| Formula | Symmetry | Theory | Formation energy from the elements [eV/atom] | expt. |
|---|---|---|---|---|
| Li3Mg2Pd3Ge3 | P3m1 | GGA-PBEsol | -0.5 | - |
| Hf4CN3 | No. 139 | GGA-PBEsol | -1.7 | - |
| ferruccite (sodium tetrafluoroborate) | No. 63 | r²SCAN | -3.2 | formation enthalpy = -1844.7 kJ/mol (298 K) |
| LaCuTeS | P21/c | r²SCAN+rVV10 | -1.5 | - |